YZr<sub>3</sub>Ni<sub>5</sub>Sb<sub>5</sub> (No. 1) by r²SCAN => bulk modulus 110 GPa